Ni2Mn3GaO8 [P2/c] by PBE+U => formation energy -1.8 eV atom⁻¹
tetragonal LaPt2SbAs [P4/nmm] by DFT (PBEsol) => formation energy -1.0 eV atom⁻¹
rhombohedral In4N3P [R3m] by r2SCAN meta-GGA => formation energy 0.0 eV atom⁻¹
monoclinic Si6H22N2O6P2 [P21/c] by r²SCAN+D3(BJ) => formation energy -0.6 eV atom⁻¹
monoclinic SrCd2H6 [C2/m] by DFT (PBEsol) => formation energy 0.0 eV atom⁻¹
ScGeSbS4 [R3m] by vdW-DF-C09 => formation energy -1.0 eV atom⁻¹
KIrS2 [P-3m1] by MACE-MPA-0+D3(BJ) (machine-learned potential) => formation energy -0.8 eV atom⁻¹
tetragonal Y5CuIn4 [P4/mmm] by AM05 (remark: doubtful: it includes the strain energy of another functional's geometry) => formation energy -0.5 eV atom⁻¹
trigonal Y2Pd6In [P-3m1] by r2SCAN meta-GGA => formation energy -0.8 eV atom⁻¹
trigonal PbBi2O6 [P-31m] by LAK => formation energy -1.1 eV atom⁻¹
orthorhombic Ba3SiO [Imma] by r2SCAN meta-GGA => formation energy -1.4 eV atom⁻¹
rhombohedral SrPbLa2CoTe2O12 [R3] by r2SCAN meta-GGA => formation energy -2.2 eV atom⁻¹
cubic BaSmPt4 [F-43m] by optPBE-vdW => formation energy -0.9 eV atom⁻¹
YCd2 [Cmcm] by r2SCAN meta-GGA => formation energy -0.3 eV atom⁻¹
tetragonal LiLuO2 [I41/amd] by r2SCAN meta-GGA => formation energy -3.2 eV atom⁻¹
orthorhombic ZrMoVN3 [Imm2] by HSE06 hybrid DFT (remark: doubtful: it includes the strain energy of another functional's geometry) => formation energy -0.8 eV atom⁻¹
monoclinic Ag2ZnGa2S5 [Cm] by r2SCAN meta-GGA => formation energy -0.7 eV atom⁻¹
LaWO4 [C2/c] by r2SCAN meta-GGA => formation energy -2.9 eV atom⁻¹
CoNiRhSe4 [Cm] by r2SCAN meta-GGA => formation energy -0.3 eV atom⁻¹
tetragonal K2SnCl4I2 [I4/mmm] by WC (remark: doubtful: it includes the strain energy of another functional's geometry) => formation energy -1.4 eV atom⁻¹
Sc4Ag2CuAl [R-3m] by r²SCAN+SOC => formation energy -0.3 eV atom⁻¹
Bi3SbTe6 [R3m] by SCAN+rVV10 (remark: doubtful: it includes the strain energy of another functional's geometry) => formation energy -0.1 eV atom⁻¹
tetragonal Mn2Au3 [I4/mmm] by DFT-LDA => formation energy 0.2 eV atom⁻¹
tetragonal Ru8Sn [I4/mmm] by GAM (remark: doubtful: it includes the strain energy of another functional's geometry) => formation energy 0.0 eV atom⁻¹